scandium hafnium titanium nitride ScHfTiN3 (P3m1)
functional: r²SCAN
density: 8.02 g/cm³
energy above competing phases: 35 meV/atom
cohesive energy: 6.93 eV/atom
states at Fermi level: 0.31 per eV per atom

AgGe2P3 (Cmc21), gap: HSE06, wavelength: 365, period: 100, width: 30, height: 150
functional: Meep, on r2SCAN with the gap of HSE06
wire-grid extinction ratio at 365 nm: 38.9 dB
wire-grid transmittance at 365 nm: 63 %

neptunium dodecaboride (Fm-3m)
functional: r²SCAN
density: 5.81 g/cm³
energy above competing phases: -11 meV/atom
cohesive energy: 6.31 eV/atom
states at Fermi level: 0.28 per eV per atom

zinc metasilicate ilmenite
functional: r²SCAN
lattice thermal conductivity in its best direction at 300 K by the Boltzmann equation in r2SCAN: 14.60 W/(m K)
rise in the lattice thermal conductivity in r2SCAN at 300 K with one isotope of each element: 2.4 %

gallium nitride (Pm-3n)
functional: HSE06
theoretical least direct gap: 2.80 eV
experiment: GaN (P63mc): band gap 3.44 eV (direct)

rubidium indium phosphide RbInP (C2/m)
functional: r2SCAN+rVV10
volume: 30.5 Å³/atom

CaAs2O6 (P-31m), (10-11) face
functional: r²SCAN
ionization energy: 7.39 eV

Ag3Au3Ge10P12 (C2), (001) face
functional: r2SCAN+rVV10
surface energy: 1.11 J/m2

CaPtO3 (R-3)
functional: r²SCAN
net moment: 0.00 μB/atom

Y-Ta-Ru-Sn compound YTaRu4Sn2 (I41/amd)
functional: r²SCAN
energy of formation: -0.48 eV/atom

CrFe3Si4 (R3)
functional: r²SCAN
remark: the magnetic order is undecided
largest atomic moment: 1.87 μB
magnetisation: 0.00 T
size of the spin polarisation at Fermi level: 0.00 %
lead of parallel spins over the best other order: -2 meV per magnetic atom

AlC2N (R3m)
functional: HSE06
theoretical band gap: 3.15 eV

Pd-Pt-Cd compound PdPtCd2 (P4/mmm), spin-orbit: if heavy
functional: the bands' velocities (r2SCAN, with PBEsol's spin-orbit correction)
plasma energy in r2SCAN, with any correction for spin-orbit coupling: 6.82 eV

cesium zinc indium telluride CsZnInTe3 (C2/c), (001) face
functional: r2SCAN+rVV10
surface energy: 0.23 J/m2

Os2TiAl (P4/mmm), (221) surface
functional: r²SCAN
work function: 4.45 eV

Sc2NbB5 (Cmcm), (101) surface
functional: r²SCAN
work function: 3.77 eV

PrCr2Si2C (P4/mmm), (102) face
functional: PBEsol
surface energy: 2.02 J/m2

barium tin sulfide BaSn7S8 (Cm), temperature: 600, bands: hse06, carriers: holes, doping: 19
functional: perturbation theory (r2SCAN)
electronic permittivity, as AMSET was given it: 10.3

indium tungsten oxide InWO4 (C2/m), (20-1) face
functional: r2SCAN+U
ionization energy: 5.53 eV

CoNi2Ga2Ge (Amm2)
functional: PBEsol
energy of formation: -0.39 eV/atom

Ti-Nb compound TiNb2 (P-3m1), (10-12) face
functional: r2SCAN+rVV10
surface energy: 2.45 J/m2

sodium barium cobalt oxide Na2BaCoO4 (I-42m)
functional: r2SCAN+U
largest atomic moment: 3.02 μB
magnetisation: 0.49 T
lead of parallel spins over the best other order: 10 meV per magnetic atom

Au6Sn7Si3P12 (R3), temperature: 600, bands: hse06, carriers: holes, doping: 19
functional: phonons at Γ and the response to a field (r2SCAN+rVV10)
static permittivity, as AMSET was given it: 31.5
polar phonon's effective energy: 10 meV

Sb4TeSe5 (P21/m)
functional: r2SCAN+rVV10 with the gap of HSE06, with independent particles
film's extinction coefficient k at 365 nm: 3.41
film's refractive index n at 365 nm: 3.31

Ca2Sb2Te2S3 (P-3m1)
functional: r2SCAN+rVV10
volume: 27.0 Å³/atom

BeZn8As6 (P-1), temperature: 300
functional: Boltzmann equation in the hybrid HSE06
mean width of the phonons, as a share of their frequency, in HSE06 at 300 K: 8.2 %

BaO (P63/mmc), wavelength: 248, thickness: 2000, diameter: 80, bias: 5, gap: HSE06, bands: semilocal
functional: HSE06, with r2SCAN's spin-orbit correction
theoretical band gap in the photodiode: 3.46 eV

Ba-Ni-Cu compound Ba2Ni2Cu (P63mc)
functional: r²SCAN
theoretical band gap: 0.00 eV

NbSiSe (P4/nmm)
functional: r²SCAN
ratio of the second-greatest to the greatest of the three principal plasma energies: 1
share of sunlight that a flat surface absorbs: 57 %
transmittance of daylight through a film 10 nm thick: 36 %
plasmonic quality −ε1/ε2 at 633 nm: 0.00
reflectance at 633 nm: 39 %
contrast of the reflectance between polarisations at 633 nm: 3 points

Tl2PtAs4Se8 (P-1)
functional: r2SCAN+rVV10
remark: with spin-orbit coupling
energy above competing phases: 52 meV/atom

Y2Te7 (Cmcm)
functional: r2SCAN, for the best-conducting or the mean polarisation
remark: above a zero of ε1 at 2.65 eV that is too damped to count
energy of the lowest plasmon for the best-conducting or the mean polarisation: 16.52 eV

MgAs2O6 (P-31m)
functional: r²SCAN
density: 5.01 g/cm³
energy above competing phases: -49 meV/atom
cohesive energy: 4.49 eV/atom